Simulation summary

r²SCAN+rVV10 predicts that FeRbS2 (C2/c, monoclinic) has a magnetization M of 0.00 μB per atom.
r2SCAN predicts that ReNbSi (Ima2, orthorhombic) has a magnetization M of 0.00 μB per atom.
PBE gives SnPt6Hf (Fm-3m, cubic) a magnetization M of 0.00 μB per atom.
r²SCAN+rVV10 predicts that WTl2O4 (C2, monoclinic) has a magnetization M of 0.00 μB per atom.
r²SCAN+rVV10 gives La3InC (Pm-3m) a magnetization M of 0.00 μB per atom.
r²SCAN+rVV10 predicts that FeCs4S2I2 (Immm, orthorhombic) has a magnetization M of 0.00 μB per atom.
r²SCAN+rVV10 predicts that CaCl2 (Fm-3m, cubic) has a magnetization M of 0.00 μB per atom.
HSEsol gives ScTlFr2Cl6 (Fm-3m, cubic) a magnetization M of 0.00 μB per atom.